Calculated properties

* tetragonal Cs2 Na2 Se1 Te1 (P4mm): HSE calculated bandgap energy 2.83 eV
* hexagonal Ag1 Al2 Cu1 (P63mc): HSE12s calculated bandgap energy 0.00 eV
* hexagonal Au1 Si1 Y1 (P63mc): SCAN (remark: doubtful) calculated bandgap energy 0.00 eV
* monoclinic C1 N1 Ru2 Ti2 (Pm): GGA-PBEsol (remark: doubtful: it relaxed to a cell whose proportions differ from the given one's by over 8%) calculated bandgap energy 0.00 eV
* orthorhombic Ga1 Mg1 O4 Y1 (Imma), on the lattice of MgScGaO4: GW (G₀W₀@HSE06) calculated bandgap energy 5.83 eV
* rhombohedral F3 Mo1 Na3 O3 (R3): PBE0-1/3 calculated bandgap energy 7.14 eV
* Na2HOCl (P21/m): r²SCAN+D4 calculated bandgap energy 4.73 eV
* cubic Ga1 Ni1 Pd1 Ti1 (F-43m): r²SCAN+SOC calculated bandgap energy 0.00 eV